At the DFT (r2SCAN) level, Mn<sub>5</sub>Al<sub>8</sub> intermetallic [C2/m] shows a highest magnetic moment on any atom of 3.16 μB, a μ<sub>0M</sub> of 0.00 T, an absolute value of the spin polarization at E<sub>F</sub> of 0.00 % and a lowest energy among non-FM spin configurations, referenced to FM of -50 meV per magnetic atom. According to hybrid DFT (HSE06), samarium aluminum oxide (SmAlO<sub>3</sub>) [Pnma] (remark: 4f levels left out) has a computed minimum vertical gap between the valence and conduction bands of 6.21 eV and a computed band gap in the presence of spin-orbit coupling of 6.17 eV. At the DFT (r2SCAN) level, palladium lead arsenide (Pd<sub>5</sub>PbAs) [P4/mmm] shows a mean atomic volume of 16.8 Å3/atom. According to DFT (r2SCAN), a neutral O vacancy in VBO4 [I-4] (O-rich) has a ΔE<sub>f</sub> of 4.13 eV. According to r2SCAN+rVV10, mercury tin arsenide (HgSn<sub>6</sub>As<sub>18</sub>) [R-3m] has a heat of formation of -0.01 eV atom⁻¹. According to DFT (r2SCAN), LaCdAsO [R-3m] has a modulus of rigidity (G) of 41 GPa and a Young modulus of 106 GPa. At the DFT (r2SCAN) level, a (0001) slab of Sr<sub>3</sub>(AsO<sub>4</sub>)<sub>2</sub> [R-3m] shows a surface energy σ of 0.69 J/m^2. According to DFT (r2SCAN), niobium tin boride (Nb<sub>2</sub>SnB<sub>2</sub>) [Immm] has a D<sub>calc</sub> of 7.60 g/cm^3, a decomposition energy (negative if stable) of 111 meV atom⁻¹, a cohesion energy of 6.27 eV atom⁻¹ and a total density of states (TDOS) at E<sub>F</sub> of 0.36 per eV per atom. At the r2SCAN+rVV10 level, ordered Sn<sub>0.125</sub>Ge<sub>0.5</sub>Si<sub>0.375</sub> [Amm2] shows a bulk modulus of 77 GPa. At the DFT (r2SCAN) level, yttrium germanide (YGe<sub>3</sub>) [Cmcm] shows a mean atomic volume of 20.7 Å3/atom. At the r2SCAN+rVV10 level, Cs<sub>2</sub>InGaTeS<sub>3</sub> [Cm] shows a D<sub>calc</sub> of 4.08 g/cm^3, a decomposition energy (negative if stable) of 64 meV atom⁻¹ and a cohesion energy of 3.48 eV atom⁻¹. According to r2SCAN+rVV10, ordered Ba<sub>0.5</sub>Sr<sub>0.5</sub>Te [P4/mmm] has a bulk modulus of 34 GPa.